Calculated properties

When monoclinic scandium titanium nitride Sc$_3$Ti$_2$N$_4$ in C2/m is calculated with r²SCAN, harmonic, the lowest Γ-point optical phonon frequency (r2SCAN, negative if imaginary) is 203 1/cm, the ω$_{max}$(Γ) (r2SCAN, no LO-TO splitting) is 611 1/cm, the lowest r2SCAN vibrational frequency among modes that double the unit cell (negative for an imaginary mode) is 113 1/cm, the frequency of the most unstable phonon mode from r2SCAN (negative, or 0 if all modes are stable) is 0 1/cm, the highest lattice vibrational frequency from the r2SCAN meta-GGA is 620 1/cm and the ⟨ω$_{ph}$⟩ (r2SCAN) is 377 1/cm. When Ti7Pt3 in C2/m is calculated with r²SCAN, the atomic volume is 16.1 Å^3/atom. We ran r²SCAN, with the LDA for the positron on defect chalcopyrite mercury gallium selenide and found that its positron bulk lifetime τ$_b$ is 243 ps. We ran r²SCANh on triclinic Al$_7$YTe$_{16}$O$_{44}$ in P1 and found that its calculated bandgap is 4.10 eV. When the (10-1) surface of monoclinic Hf$_2$Zr$_2$Co$_2$In$_5$ intermetallic in P2/m (slab: large) is calculated with r²SCAN, the N adsorption energy (r2SCAN) is -1.25 eV. We ran RPBE on the (11-20) surface of LuMgCuAs2 in P3m1 and found that its RPBE adsorption energy of O is -0.605 eV, its E$_{ads}$ of OOH (RPBE) is 1.75 eV and its ΔE_O* − ΔE_OOH* from RPBE is -2.36 eV. We ran r²SCAN on TaV5C6 in C2/m and found that its site magnetic moment (max.) is 0.32 μB, its J$_s$ is 0.00 T and its magnitude of the spin polarisation of the Fermi-level density of states is 0.00 %. When the (103) surface of MgNiIr in Imma is calculated with r²SCAN+rVV10, the work function is 4.46 eV. When tetragonal Co$_8$Cu intermetallic in I4/mmm is calculated with r²SCAN, the site magnetic moment (max.) is 1.95 μB, the J$_s$ is 1.75 T, the magnitude of the spin polarisation of the Fermi-level density of states is 60 % and the energy of the lowest non-ferromagnetic order relative to the ferromagnetic state is 225 meV per magnetic atom. When orthorhombic VW$_4$Mo$_4$ intermetallic in Fmmm is calculated with r²SCAN, the theoretical density is 13.94 g/cm³, the energy relative to competing phases is 7 meV per atom, the E$_{coh}$ per atom is 6.61 eV/atom and the N(E$_F$) is 0.39 per eV per atom. When LaCoN3 in C2/m is calculated with r²SCAN+rVV10, without spin-orbit coupling, over all directions, the electron effective mass is 1.88 m_0. We ran r²SCAN on rhombohedral calcium cadmium aluminum oxide Ca$_{15}$CdAl$_{24}$O$_{52}$ in R3m and found that its net spin moment is 0.00 μ_B/atom. When TlCr3S5 in C2/m is calculated with r²SCAN+rVV10, the electron effective mass is 2.15 m_0. We ran r²SCAN on the (10-2) surface of Ba24Sr11CrO36 in Pm (remark: may be polar) and found that its surface formation energy is 0.60 J/m². We ran r²SCAN, against HSE06's band edges on a Fe interstitial defect (Fe$_{i}$) in hexagonal silver copper gallium oxide AgCuGa$_2$O$_4$ in P-6m2 and found that its trap depth of the deepest defect level, relative to the nearest band edge is 0.34 eV. When the (110) surface of Zn2SiO4 in I-42d is calculated with r²SCAN+rVV10, the VBM depth below vacuum is 7.74 eV. We ran r²SCAN on tetragonal UFeRh$_2$ intermetallic in P4/mmm and found that its E$_{surf}$ for the lowest-energy termination of the most easily formed face is 1.59 J/m² and its work function of the most stable termination of the lowest-energy surface is 3.76 eV. When rhombohedral scandium carbodiimide (Sc$_2$(CN$_2$)$_3$) in R-3c is calculated with r²SCAN, without spin-orbit coupling, over all directions, the electron effective mass is 2.13 m_0. When monoclinic Bi$_2$O$_6$S in C2/c is calculated with r²SCAN+rVV10, the atomic volume is 12.9 Å^3/atom. We ran r²SCAN on monoclinic uranium platinum silicide UPtSi in C2/m (face: (0 0 1)) and found that its surface energy γ of the (001) face with its energetically favored termination is 1.34 J/m² and its work function of the most stable (001) termination is 2.92 eV. When orthorhombic Ag$_2$GeSeS$_2$ in Cmc2$_1$ is calculated with GGA-PBEsol, the atomic volume is 22.7 Å^3/atom. When tetragonal sodium zinc gallium telluride NaZn$_2$GaTe$_4$ in I-42m is calculated with derived from HSE06, and from the study of doping limits (r²SCAN, against HSE06's band edges), the energy difference between the n-type and p-type doping limits is 0.33 eV. When a neutral O-site vacancy (V$_{O}$) in tetragonal scandium molybdenum oxide Sc$_2$MoO$_6$ in P4$_2$/mnm is calculated with r²SCAN, the net moment change per monovacancy (ΔM$_{vac}$) is 2 μB. When monoclinic Ge$_2$As$_2$O$_7$ in C2/c is calculated with HSE, the calculated bandgap is 5.59 eV.